DFT results

Calculations on [Pb(NH3)2(OH)(H2O)]+ (solvent: water) (distorted seesaw, singlet) with ωB97M-V/SMD//B3LYP-D4 with no outer waters yield a net atomic charge of lead from intrinsic atomic orbitals of 1.19 e, a mean charge on an ammine (NH3) ligand from intrinsic atomic orbital analysis of 0.20 e, an IAO fragment charge of coordinated H2O of 0.07 e, an intrinsic atomic orbital (IAO) charge of the hydroxo ligand of -0.67 e and a net atomic charge of the most positive H from IAO population analysis of 0.418 e. With ωB97M-V/SMD//B3LYP-D4 with no outer waters, we obtain for [Pb(C2H4NO2)(H2O)3]+ (solvent: water) (roughly square pyramidal, singlet, ligand bound by 1 amine N and 1 carboxyl O; ligand, in any protonation state: glycinate) a net atomic charge of lead from intrinsic atomic orbitals of 1.27 e, an intrinsic atomic orbital charge on the glycinate ligand of -0.58 e, a mean IAO partial charge on the H₂O ligands of 0.10 e and a net atomic charge of the most positive H from IAO population analysis of 0.425 e. Calculations on aqueous [Pb(C6H5N3)(H2O)4]²⁺ (roughly square pyramidal, singlet, ligand bound by 1 ring N, protonated at ring N; ligand, in any protonation state: benzotriazole) with ωB97M-V/SMD//B3LYP-D4 with no outer waters yield a net atomic charge of lead from intrinsic atomic orbitals of 1.35 e, an intrinsic atomic orbital charge on the benzotriazole ligand of 0.21 e, a mean IAO partial charge on the H₂O ligands of 0.11 e and a net atomic charge of the most positive H from IAO population analysis of 0.430 e.